| crystal | space group | case | theory | remark | result |
|---|---|---|---|---|---|
| MgZn7O8 | P3m1 | -3% (0001) biaxial strain, out-of-plane dimension fixed | rigid-ion Morse (force field) | - | strain energy per atom 24.50 meV atom⁻¹; half-trace of the in-plane stress tensor (compression negative) -12.04 GPa |
| Eu3PdNiAg | P2_1/m | - | PBE+U | - | volume 26.9 Å³ per atom |
| CoIr2Si6 | P-3m1 | +1% uniaxial deformation along [1-100] | optB86b-vdW | - | density of states N(E) averaged over approximately EF ± 0.2 eV 0.329 states/eV per atom; strain energy per atom 0.538 meV atom⁻¹; longitudinal stress in uniaxial tension (+) or compression (−) 1.167 GPa |
| CdZnTe2 | P-4m2 | - | DFT-LDA | - | electron effective mass m* 0.04 m_e |
| In4Se3S | R3m | P = 4 GPa | r2SCAN+D3(BJ) | - | directionally averaged hole effective mass (harmonic mean) 0.227 m_e |
| CrAlBr6 | - | isolated sheet, using the CrFeBr6 cell parameters | hybrid DFT (HSE06) | - | largest local magnetic moment (spin contribution) 3.071 Bohr magnetons |
| tantalum(IV) sulfide (TaS2) | - | isolated sheet, strained +4% along both in-plane axes | DFT (PBE) | - | average nearest-neighbour interatomic distance 2.508 Å; out-of-plane distance between the outermost atoms 2.947 Å; shortest center-to-vertex distance in the Ta coordination polyhedron 2.508 Å; first-shell Ta bond distance (max.) 2.508 Å |
| Si5C7 | Amm2 | - | DFT-LDA | doubtful | density of states N(E) averaged over approximately EF ± 0.4 eV 0.172 states/eV per atom |